First-principles data

At the r²SCAN+rVV10 level, NH2/WC(0001) (W-terminated, clean) (associative (non-dissociative) adsorption at 1.14 nm⁻²) (remark: at best metastable, as a reacted form is lower in r2SCAN+rVV10) shows a d_min(N_ads-W_surf) of 2.14 Å and a largest change in N-H bond length on adsorption of 0.007 Å.